Simulation summary

Crystal; Space group; Theory; Electron effective mass along the b axis [m_0]; Effective electron mass at 12° to the [101] direction [m_0]; Effective electron mass at 15° to the [10−1] direction [m_0]
Fr5PuO6; C2/m, no. 12; r²SCAN+rVV10; 13; 16; 31